Compound; Case; Functional; Remark; Result
vacant C site near the interface of Al₂O₃ on 4H-SiC(0001); 5.9 Å into the 4H-SiC from interface 2, the C face, (000-1), of 4H-SiC against Al2O3, at a site bonded to 4 Si; DFT-HSE06; one site in one model; "net spin magnetic moment in charge state +2 0.00 μ_B; closest Si–Si distance across the vacancy at charge +2 3.19 Å"
O vacancy with added F near the interface of amorphous Al₂O₃ on β-Ga₂O₃(2̄01); 5.0 Å into the amorphous Al2O3 from interface 1; DFT-HSE06; one site in one model; "net spin magnetic moment in charge state +1 0.00 μ_B; minimum bond length at the F atom (F–Al bond), charge state +1 1.851 Å; IAO partial charge on F (charge state +1) -0.50 e"
dangling bond on a Ga atom bonded to three N, with Cl added, near the interface of SiO₂ on GaN(11̄00); 0.6 Å into the GaN from interface 1; DFT-HSE06; one site in one model; "net spin magnetic moment in charge state +1 1 μ_B; minimum bond length at the Cl atom (Cl–Ga bond), charge state +1 2.290 Å; IAO partial charge on Cl (charge state +1) 0.12 e; Hirshfeld spin population of the most spin-polarized atom, Cl, charge state +1 0.53 μ_B"
Al-on-Si substitutional center near the interface of SiO₂ with the polar basal planes of 4H-SiC; 5.9 Å into the 4H-SiC from interface 1, the Si face, (0001), of 4H-SiC against SiO2, at a site bonded to 4 C; DFT-HSE06; one site in one model; "net spin magnetic moment in charge state 0 1 μ_B; minimum bond length at the Al atom (Al–C bond), charge state 0 1.953 Å; IAO partial charge on Al (charge state 0) 0.79 e; Hirshfeld spin population of the most spin-polarized atom, C, charge state 0 0.31 μ_B"
a Ga vacancy with added H near the interface of Al2O3 on GaN(0001); 0.8 Å into the GaN from interface 1, the Ga face, (0001), of GaN against Al2O3; DFT-HSE06; "one site in one model; a broken-symmetry spin state"; "net spin magnetic moment in charge state 0 0.00 μ_B; minimum bond length at the H atom (H–N bond), charge state 0 1.021 Å; IAO partial charge on H (charge state 0) 0.31 e; Hirshfeld spin population of the most spin-polarized atom, N, charge state 0 -0.77 μ_B"
In replacing P near the interface between pseudomorphic In₀.₅Ga₀.₅As and the InP(001) substrate; 2.1 Å into the InP from interface 1, at a site bonded to 4 In; DFT-HSE06; one site in one model; "net spin magnetic moment in charge state -1 1 μ_B; d(In–In), shortest bond of the In atom, q = -1 2.666 Å; IAO partial charge on In (charge state -1) -0.31 e; Hirshfeld spin population of the most spin-polarized atom, In, charge state -1 0.25 μ_B"
O vacancy with added NH near the a-HfO₂/a-SiO₂ interface; 5.5 Å into the amorphous SiO2 from interface 1; DFT-HSE06; one site in one model; "net spin magnetic moment in charge state +1 1 μ_B; Hirshfeld spin population of the most spin-polarized atom, N, charge state +1 0.66 μ_B"
In vacancy near the In-terminated InAs(001)/HfO₂ interface; 6.7 Å into the InAs from interface 2, the lower cation-terminated (001) face of InAs against HfO2, at a site bonded to 4 As; DFT-HSE06; "one site in one model; the defect moves or rebonds away from this site"; "net spin magnetic moment in charge state +3 0.00 μ_B; closest As–As distance across the vacancy at charge +3 2.49 Å"
one N guest atom on free-standing monolayer 1H-MoS₂ with a top-and-bottom pair of V_S (closest possible); where it lands; HSE06-D3(BJ) on r2SCAN+rVV10 geometries; -; "total spin moment M_s 1 μ_B; magnitude of the strongest oppositely oriented atomic moment, PAW-sphere integration 0.13 μ_B; magnitude of the largest atomic moment in its PAW sphere 0.54 μ_B; calculated band gap at Γ for a periodic sheet of 79 atoms 0.97 eV"
As on Ga's site with added H near the interface of Al2O3 on cation-terminated In0.5Ga0.5As(001); 3.1 Å into the In0.5Ga0.5As from interface 1, the upper cation-terminated (001) face of In0.5Ga0.5As against Al2O3; DFT-HSE06; "one site in one model; its depth differs with its charge"; "net spin magnetic moment in charge state 0 1 μ_B; Hirshfeld spin population of the most spin-polarized atom, As, charge state 0 0.19 μ_B"
interstitial O near the SiO₂/Si(111) interface; 0.7 Å into the Si from interface 1, bonded to 2 Si at charge 0, bonded to 2 Si at charge -2; DFT-HSE06; one site in one model; "net spin magnetic moment in charge state 0 0.00 μ_B; minimum bond length at the O atom (O–Si bond), charge state 0 1.613 Å; IAO partial charge on O (charge state 0) -0.89 e"
V_O–N complex near the a-SiO₂/a-InGaZnO₄ interface; 2.2 Å into the amorphous InGaZnO4 from interface 1; DFT-HSE06; "one site in one model; the passivant doesn't stay bonded at the defect"; "net spin magnetic moment in charge state +5 0.00 μ_B; minimum bond length at the N atom (N–O bond), charge state +5 1.166 Å; IAO partial charge on N (charge state +5) 0.36 e"